Crystal	Symmetry	System	Method	Remark	Result	experimental value
CaYSeS	R3m	-	r²SCAN	-	computed energy gap 0.00 eV	-
Au1 Ca1 P1	P63/mmc, No. 194	(11-20) surface, 6.3 Å film	r²SCAN	-	electron affinity χ 4.04 eV	-
Al1 Sc5 Zn4	P4/mmm, No. 123	(101) surface, 13.0 Å film	PBEsol	-	vacuum work function 3.64 eV	-
A15 Ti3Au	-	Rh on the Au site, 1 in 8	r²SCAN	-	electronic DOS in a window of about ±0.4 eV centered on the Fermi energy 1.060 states/eV per atom	-
brookite (TiO2)	-	-	PBEsol	-	formation energy per atom -3.13 eV per atom	formation enthalpy -941.8 kJ/mol (brookite, 298 K)
Al1 Ba1 Pd1 Zn1	R3m, No. 160	-	PET-OMAD-S (machine-learned potential)	-	formation energy per atom -0.47 eV per atom	-
Ag2 Al2 La1	P4/nmm, No. 129	-	HSE12s	-	electronic DOS in a window of about ±0.4 eV centered on the Fermi energy 0.527 states/eV per atom	-
Ti2Pt3Pd3	P63/mmc	-	r²SCAN+SOC	-	electronic DOS in a window of about ±0.4 eV centered on the Fermi energy 0.363 states/eV per atom	-
Ca1 Sb1	R3m, No. 160	(11-20) surface, 7.2 Å film	HISS	-	electron affinity χ 3.68 eV	-
K2S2O5	P21/m	-	HSE06	-	formation energy per atom -1.61 eV per atom	formation enthalpy -362.6 kcal/mol (298 K)
Al6 As3 In2 P5	P3m1, No. 156	neutral P vacancy (site 3 of 5), 48-atom cell	r²SCAN	-	average outward relaxation of the first-neighbor shell around the defect -0.267 Å; maximum host-atom displacement 0.381 Å	-
As2 Cu1 Lu1	P4/nmm, No. 129	(100) surface, 7.6 Å film	r²SCAN+SOC	doubtful: it includes the strain energy of another functional's geometry	surface energy per unit area 1.19 J/m²	-
Hg2 Mg2 S1 Se3	Pm, No. 6	-	PBEsol	-	CBM effective mass 0.09 mₑ	-
O6 Sc3 Zr1	P21/m, No. 11	-	r²SCAN	-	average distance between Zr and its 8 nearest neighbours 2.308 Å	-
Al1 Cd2 Ga6 Pd6	R-3, No. 148	-	optPBE-vdW	doubtful	electronic DOS in a window of about ±0.4 eV centered on the Fermi energy 0.369 states/eV per atom	-
Ca2RhAl3	R-3m	La substituting for Ca, 1 in 8	r²SCAN	-	a-axis lattice constant 5.529 Å; lattice parameter c 13.45 Å; average nearest-neighbor distance at the 16-coordinate dopant site 3.284 Å; ΔV/V (per-atom volumes) 1.057 %	-
BaRuP	P4/nmm	(100) surface, 6.0 Å film	r²SCAN+rVV10	-	vacuum work function 2.91 eV	-
CrRh2	P63/mmc	-	r²SCAN+rVV10	-	volume 12.9 Å³ per atom	-
Sr2NbN3	C2/c	(001) surface, 12.5 Å film	r²SCAN+SOC	-	ionisation energy 4.09 eV	-
MgZrZn2	P4/mmm	(110) surface, 10.9 Å film	HSE06	-	vacuum work function 3.84 eV	-
Co1 Ru1 Si2 Y2	P-4m2, No. 115	neutral Ru vacancy, 24-atom cell	OFR2	-	electronic DOS in a window of about ±0.4 eV centered on the Fermi energy 0.638 states/eV per atom	-
MoRh8	I4/mmm	-	MACE-MPA-0 (machine-learned potential)	-	Voigt–Reuss–Hill shear modulus 144.3 GPa; Hill-averaged Young's modulus 368.8 GPa; C11 484.6 GPa; C12 126.7 GPa; C13 211.4 GPa; C33 418.1 GPa	-
Co3 Cu1 Nb1 Ta1	Amm2, No. 38	Mo on the Ta site, 1 in 6	r²SCAN	-	electronic DOS in a window of about ±0.4 eV centered on the Fermi energy 1.237 states/eV per atom	-
Al2 Cu1 Ni1 Ru2	P4mm, No. 99	neutral Ru vacancy (next to 8 Al, 1 Ni and 5 Ru), 24-atom cell	HSE06	-	electronic DOS in a window of about ±0.4 eV centered on the Fermi energy 0.583 states/eV per atom	-